Computed values

Formula, Case, Functional, Remark, net Cu GPC at 100 °C [atoms/nm²]
thermal ALD of Cu on the Cu(111) surface from alternating pulses of [CuI]3 and Zn(C₂H₅)₂, "doses: 10 Pa for 2 s then 100 Pa for 10 s, with 5 s purges", a mean-field microkinetic model on optB88-vdW//rev-vdW-DF2 (worse than guessing on published processes), "this model missed its lab check; growth may be false or begin too cold, as the functionals may put it too far downhill; self-limited growth; the outcome rests on a by-product's vapour pressure, which is very unsure", 14